First-principles data

* VWMoGe6 (Fmm2, orthorhombic): MS0 (remark: doubtful: it includes the strain energy of another functional's geometry) enthalpy of formation -0.16 eV/atom
* SbAlTe3 (P-1, triclinic): revTPSS (remark: doubtful: it includes the strain energy of another functional's geometry) enthalpy of formation -0.17 eV/atom
* Y3Pd2 (P4/mbm, tetragonal): MS-PBEl (remark: doubtful: it includes the strain energy of another functional's geometry) enthalpy of formation -0.75 eV/atom
* Mg2Zn3S4Se (Cm, monoclinic): hybrid DFT (HSE06) enthalpy of formation -1.18 eV/atom
* LiCl (F-43m, cubic): DFT (r2SCAN) enthalpy of formation -2.07 eV/atom [lab value: LiCl (cubic, Fm-3m): formation enthalpy = -408 kJ/mol]
* Ti4C3S (P63/mmc): SevenNet-l3i5 (machine-learned potential) enthalpy of formation -1.11 eV/atom
* Ga2S2Se (I41md, tetragonal): PET-OMat-S (machine-learned potential) enthalpy of formation -0.65 eV/atom
* Y6GaSb2 (P-62m, hexagonal): PET-OMat-S (machine-learned potential) enthalpy of formation -0.71 eV/atom
* La2Ir2Ga3 (C2/m, monoclinic): optB88-vdW enthalpy of formation -0.68 eV/atom
* CdIn4Sn4 (Cm, monoclinic): DFT (LDA) (remark: doubtful: it includes the strain energy of another functional's geometry) enthalpy of formation 0.03 eV/atom
* CoRuNi2Si2 (Pmn21, orthorhombic): DFT (r2SCAN) enthalpy of formation -0.47 eV/atom
* ScAu8Ag2 (C2/m, monoclinic): PET-MAD-S 1.6 (machine-learned potential) enthalpy of formation -0.27 eV/atom